First-principles data

Q: What does r2SCAN meta-GGA give for HfO2: the (−111) surface of monoclinic HfO2 with 3 O and 2 H added, structure 83c798?
A: The energy from the start is -1.16 eV.